According to DFT (PBE), ScAl2N3 (P-3m1, no. 164) has a lattice constant a of 3.505 angstrom, a c-axis lattice parameter of 12.68 angstrom, a density of 3.469 g cm⁻³, an average nearest-neighbor distance of 2.004 angstrom and a minimum interatomic distance of 1.986 angstrom.
According to MS2, BiNbTe4 (Imma, no. 74) (remark: doubtful: it includes the strain energy of another functional's geometry) has a formation energy from the elements of -0.2 eV/atom.